Calculated properties

pristine W(110), surface W atom (bonded to 10 W, and to N of the adsorbate; 0.1 Å above the adsorbate-free surface's top heavy atom; one of 3 alike) beside intact adsorbed N2O, coverage 0.88 per nm²; RPBE ΔSCF on r2SCAN+rVV10 geometries (remark: its lab check passed, but had no case like this; at best metastable, as a reacted form is lower); core-level W 4f7/2 binding energy (from the Fermi level, calibrated to one measured line): 31.30 eV; core-level W 4f7/2 binding-energy shift (relative to the substrate's own line): -0.09 eV